First-principles data

- ZrNb2Mo [P4/mmm]: DFT-HSE06 (remark: doubtful: it includes the strain energy of another functional's geometry) formation energy per atom 0.00 eV per atom
- ZrRuI6 [P31m], neutral antisite Zr on the I sublattice (site 2 of 2), 24-site supercell: vdW-DF-cx (remark: doubtful: the cell isn't fully relaxed) net μ_spin per cell 0.994 μB, largest local magnetic moment (spin contribution) 0.217 μB
- Hf5AlPb2 [I4/mcm]: optB88-vdW density of states N(E) averaged over approximately EF ± 0.4 eV 0.838 states/eV per atom
- RhCo [I41/amd]: DFT-PBEsol (remark: doubtful) magnetization M 0.79 μB/atom
- CdHg2SeO6 [P-1], Cl substituting for O (site 1 of 6), 1 in 24: MACE-MPA-0 (machine-learned potential) ΔE_sub 1.12 eV
- Sc5CO5 [C2/m], neutral O vacancy (site 3 of 3), supercell size: 33 atoms, reference: pure elements: r2SCAN+D3(BJ) (remark: doubtful: it includes the strain energy of another functional's geometry) energy of formation 7.19 eV
- (101)-oriented Sc8InS4 surface [I4/m], 6.9 Å thick film: DFT-HSE06 density of states N(E) averaged over approximately EF ± 0.2 eV 0.490 states/eV per atom
- Mg2SeTe [P3m1]: DFT-PBEsol mean atomic volume 29.6 Å³/atom
- Pt5Cu2Ga [Pbam], Pd substituting for Cu, 1 in 8: HSE12s density of states N(E) averaged over approximately EF ± 0.4 eV 0.405 states/eV per atom
- TiPtAl5 [P4/mmm]: PET-OMat-S (machine-learned potential) mean atomic volume 16.7 Å³/atom
- Ba2AuGa3Ge4 [P-4m2], neutral Ga vacancy (5-fold site), supercell size: 30 atoms, reference: pure elements: rMS-RPBEl (remark: doubtful: it includes the strain energy of another functional's geometry) energy of formation 1.08 eV
- CdSnBi2 [I-42d], neutral Cd vacancy, 32-site supercell: DFT-r2SCAN average nearest-neighbor outward relaxation at the defect site -0.432 angstrom, maximum host-atom displacement 0.470 angstrom
- HfTaNb2C4 [R3m], substitutional B on the C site (next to 3 Hf and 3 Nb), 1/16 substitution: DFT-r2SCAN lattice constant a 3.196 angstrom, lattice parameter c 31.36 angstrom, average bond length at the dopant site (6 nearest neighbors) 2.291 angstrom, change in average atomic volume 0.581 %
- (110)-oriented Cd2OS surface [Cmc2_1], 7.0 Å thick film: DFT-PBEsol (remark: doubtful: the cells may differ in a second way, such as a distortion that only some of them made, so their differences needn't come from the stated change) VBM depth below vacuum 6.00 eV
- Hf3CoGe2 [Pnma]: DFT-r2SCAN mean atomic volume 17.7 Å³/atom
- Mo2SSe2Te [Cm], nanosheet, 3-layer slab: HISS (remark: doubtful) orientationally averaged effective hole mass (harmonic average) 1.240 mₑ
- TaWAs2 [Amm2]: DFT-PBEsol density of states N(E) averaged over approximately EF ± 0.4 eV 0.550 states/eV per atom, energy relative to the composition-weighted average of WAs and TaAs in their Cmcm forms 7.982 meV atom⁻¹
- WSnS4 [C2/m], nanosheet, number of layers: 1: DFT (LDA) density of states N(E) averaged over approximately EF ± 0.2 eV 0.371 states/eV per atom
- SrAgCu2Sb2 [P-3m1], substitutional La on the Sr site, 1/4 substitution: DFT-HSE06 density of states N(E) averaged over approximately EF ± 0.4 eV 0.340 states/eV per atom
- (001)-oriented Zr2O surface [P4_2/mnm], 4.9 Å thick film: SevenNet-0 (machine-learned potential) surface energy per unit area 1.50 J m⁻²
- LaCuAuGe2 [I-4m2], neutral interstitial La, 25-site supercell: HISS density of states N(E) averaged over approximately EF ± 0.4 eV 0.227 states/eV per atom
- TiPd2Sn, (100)-oriented film, t_film ≈ 8 Å, surface ∥ parent {110}_tet, Ni replacing the outermost Pd: DFT-r2SCAN density of states N(E) averaged over approximately EF ± 0.2 eV 0.636 states/eV per atom, spin polarization ratio near the Fermi energy 15.98 %, largest local magnetic moment (spin contribution) 1.219 μB
- (11-20)-oriented RhCo2Ni surface [P3m1], 5.1 Å thick film: DFT-PBEsol average nearest-neighbor distance 2.384 angstrom, height difference between the highest and lowest nuclei in the film 4.004 angstrom, smallest interatomic separation 2.336 angstrom
- Ba2SrIn [P4/mmm]: DFT (LDA) density of states N(E) averaged over approximately EF ± 0.4 eV 1.155 states/eV per atom